| Formula | Symmetry | System | Method | Remark | Result | measured |
|---|---|---|---|---|---|---|
| monoclinic In₂Al₂GaBAs₆ | Cm, No. 8 | - | DFT (PBEsol) | - | modulus of rigidity (Hill average) 36.81 GPa; aggregate Young's modulus Y (VRH) 93.96 GPa; Γ-point frequency of the computational cell's topmost phonon branch 587.2 cm^-1; ΔH_mix relative to GaAl₄BAs₆ (Cm) and GaIn₄BAs₆ (Cm) -5.074 meV atom⁻¹; Poisson's ratio (Voigt–Reuss–Hill average) 0.276; Vickers hardness predicted by an empirical model 5.559 GPa | - |
| orthorhombic In₂Al₂As₃Bi | Amm2, No. 38 | - | DFT (PBEsol) | - | modulus of rigidity (Hill average) 26.34 GPa; aggregate Young's modulus Y (VRH) 68.11 GPa; Poisson's ratio (Voigt–Reuss–Hill average) 0.293; longitudinal acoustic velocity (polycrystalline average) 4.076 km/s; transverse wave speed cT in a polycrystalline solid 2.205 km/s; Debye temperature from elastic constants 242.8 K | - |
| trigonal Cd₄SSeTe₂ | P3m1, No. 156 | - | MACE-MPA-0 (machine-learned potential) | - | modulus of rigidity (Hill average) 13.00 GPa; aggregate Young's modulus Y (VRH) 35.02 GPa; elastic tensor component C11 56.33 GPa; elastic tensor component C12 31.50 GPa; elastic tensor component C13 24.94 GPa; elastic tensor component C33 67.02 GPa | - |
| NiAs-type BaO | P63/mmc | started as P63/mmc | PET-OMAD-S (machine-learned potential) | - | modulus of rigidity (Hill average) 28.12 GPa; aggregate Young's modulus Y (VRH) 74.56 GPa; ΔE relative to the B1 phase 3.28 meV atom⁻¹; Poisson's ratio (Voigt–Reuss–Hill average) 0.326; longitudinal acoustic velocity (polycrystalline average) 4.149 km/s; transverse wave speed cT in a polycrystalline solid 2.110 km/s | BaO (rock salt, Fm-3m): shear modulus = 36.79 GPa (296 K, adiabatic, Hill average of single-crystal constants, ultrasonic pulse), Poisson's ratio = 0.287 (296 K, adiabatic, Hill average of single-crystal constants, ultrasonic pulse), longitudinal speed of sound = 4.523 km/s (298 K, adiabatic, Hill average of single-crystal constants, ultrasonic pulse), transverse speed of sound = 2.43 km/s (298 K, adiabatic, Hill average of single-crystal constants, ultrasonic pulse) |
| tetragonal Zn₅YSb | P4/mmm, No. 123 | - | SevenNet-0 (machine-learned potential) | - | modulus of rigidity (Hill average) 9.58 GPa; aggregate Young's modulus Y (VRH) 27.15 GPa; elastic tensor component C11 65.92 GPa; elastic tensor component C12 50.56 GPa; elastic tensor component C13 43.51 GPa; elastic tensor component C33 88.41 GPa | - |
| triclinic HgAg₂GeS₂TeSe | P1, No. 1 | - | MACE-MPA-0 (machine-learned potential) | - | modulus of rigidity (Hill average) 10.93 GPa; aggregate Young's modulus Y (VRH) 29.93 GPa; Poisson's ratio (Voigt–Reuss–Hill average) 0.370; longitudinal acoustic velocity (polycrystalline average) 3.002 km/s; transverse wave speed cT in a polycrystalline solid 1.366 km/s; Debye temperature from elastic constants 152.9 K | - |
| monoclinic Al₂InAsPSb | C2, No. 5 | - | N12 | - | modulus of rigidity (Hill average) 34.59 GPa; aggregate Young's modulus Y (VRH) 88.33 GPa; Γ-point frequency of the computational cell's topmost phonon branch 402.2 cm^-1; ΔH_mix relative to InAl₂P₂Sb (Imm2) and InAl₂As₂Sb (Imm2) 0.769 meV atom⁻¹; Poisson's ratio (Voigt–Reuss–Hill average) 0.277; Vickers hardness predicted by an empirical model 5.224 GPa | - |
| orthorhombic GaAlN₂ | Pmn2₁, No. 31 | - | r2SCAN meta-GGA | - | modulus of rigidity (Hill average) 122.2 GPa; aggregate Young's modulus Y (VRH) 305.7 GPa; Poisson's ratio (Voigt–Reuss–Hill average) 0.251; Vickers hardness predicted by an empirical model 18.45 GPa; longitudinal acoustic velocity (polycrystalline average) 8.794 km/s | - |
| rhombohedral Li₂KSb | R3m, No. 160 | - | DFT (PBEsol) | - | modulus of rigidity (Hill average) 9.98 GPa; aggregate Young's modulus Y (VRH) 25.24 GPa; elastic tensor component C11 57.59 GPa; elastic tensor component C12 8.76 GPa; elastic tensor component C13 0.86 GPa | - |
| tetragonal PtSrSi₃ | I4mm, No. 107 | - | PET-OMAD-S (machine-learned potential) | - | modulus of rigidity (Hill average) 48.36 GPa; aggregate Young's modulus Y (VRH) 124.8 GPa; elastic tensor component C11 148.4 GPa; elastic tensor component C12 66.09 GPa; elastic tensor component C13 75.13 GPa; elastic tensor component C33 166.7 GPa | - |
| trigonal VTi₂C₂Si | P3m1, No. 156 | - | PET-MAD-S 1.6 (machine-learned potential) | - | modulus of rigidity (Hill average) 126.8 GPa; aggregate Young's modulus Y (VRH) 309.1 GPa; elastic tensor component C11 321.1 GPa; elastic tensor component C12 98.49 GPa; elastic tensor component C13 118.5 GPa; elastic tensor component C33 333.8 GPa | - |
| L12 Cu₃Ag | - | - | EAM (force field) | - | modulus of rigidity (Hill average) 20.07 GPa; aggregate Young's modulus Y (VRH) 56.66 GPa; elastic tensor component C11 116.1 GPa; elastic tensor component C12 102.9 GPa; elastic tensor component C44 40.37 GPa; Poisson's ratio (Voigt–Reuss–Hill average) 0.412 | - |
| La2PdCu | Amm2 | - | PET-OMAD-S (machine-learned potential) | doubtful: it relaxed to a cell whose proportions differ from the given one's by over 8% | modulus of rigidity (Hill average) 28.95 GPa; aggregate Young's modulus Y (VRH) 74.84 GPa; Poisson's ratio (Voigt–Reuss–Hill average) 0.292; longitudinal acoustic velocity (polycrystalline average) 3.572 km/s; transverse wave speed cT in a polycrystalline solid 1.935 km/s; Debye temperature from elastic constants 222.8 K | - |
| monoclinic HgZnSSe | Cc, No. 9 | - | DFT (PBEsol) | - | modulus of rigidity (Hill average) 22.28 GPa; aggregate Young's modulus Y (VRH) 59.82 GPa; Γ-point frequency of the computational cell's topmost phonon branch 307.6 cm^-1; ΔH_mix relative to Hg₂SSe (I-42d) and Zn₂SSe (I-42d) 6.877 meV atom⁻¹; Poisson's ratio (Voigt–Reuss–Hill average) 0.342; longitudinal acoustic velocity (polycrystalline average) 3.742 km/s | - |
| cubic Co₃VS₄ | P-43m, No. 215 | - | DFT (PBEsol) | - | modulus of rigidity (Hill average) 23.05 GPa; aggregate Young's modulus Y (VRH) 62.33 GPa; elastic tensor component C11 132.9 GPa; elastic tensor component C12 38.95 GPa; elastic tensor component C44 13.68 GPa; Poisson's ratio (Voigt–Reuss–Hill average) 0.352 | - |
| monoclinic AlCuAg₂ | P2/m, No. 10 | - | PET-OMat-S (machine-learned potential) | - | modulus of rigidity (Hill average) 28.37 GPa; aggregate Young's modulus Y (VRH) 77.99 GPa; Poisson's ratio (Voigt–Reuss–Hill average) 0.375; longitudinal acoustic velocity (polycrystalline average) 4.179 km/s; transverse wave speed cT in a polycrystalline solid 1.871 km/s; Debye temperature from elastic constants 251.0 K | - |